| Formula | System | Theory | Remark | Quadrupole coupling C_Q of ⁷¹Ga [MHz] | Field-gradient asymmetry η |
|---|---|---|---|---|---|
| glassy InGaZnO4 | Ga atom (with a share of the trapped electrons; neighbours O at 1.86, 1.88 and 1.97 Å; nearest metal Zn at 2.32 Å; 2.62 Å from the defect) at an O vacancy holding one H (charge -1; as H on metal; the missing O was bonded to 1 Ga and 2 Zn; nearest metals Zn at 1.9 Å, Ga at 2.0 Å, Zn at 2.1 Å, Ga at 2.6 Å and Zn at 2.9 Å) | r²SCAN | such values missed their lab check; a learned potential made the glass; metals trap two of the electrons, and in HSE06 such forms are almost never as stable as charge +1; includes a lasting rearrangement of the glass | -24.9 | 0.86 |